{"compound": "Si substituting for Co at the coincidence interface of Si-terminated CoSi2(111) with N-terminated WC-type TaN(0001)", "system": "one antisite atom per 0.86 nm², matched at 7:12 surface cells, rotated by 10.9°, TaN strained by -2.2% and -2.2%", "method": "DFT (r2SCAN)", "remark": "not checked against measurements; an idealized interface, with no sites tried inside the TaN; a lower structure may exist; the clean interface may be only metastable; the conductor would break within itself first; the fracture surfaces are metastable", "free-surface segregation energy from a substitutional site in bulk CoSi2 (negative if bound) (antisite atom on the TaN fracture surface) [eV]": -2.41}
{"compound": "Cl substituting for Si at the coincidence interface of Si-terminated CoSi2(111) with N-terminated wurtzite AlN(000-1)", "system": "one solute atom per 1.10 nm², matched at 9:13 surface cells, rotated by 13.9°, AlN strained by 0.7% and 0.7%", "method": "DFT (r2SCAN)", "remark": "not checked against measurements; an idealized interface, with no sites tried inside the AlN; may not be fully relaxed; the conductor would break within itself first", "ΔEFS of a substitutional solute, bulk CoSi2 site to CoSi2 fracture surface (negative if bound) [eV]": -3.66}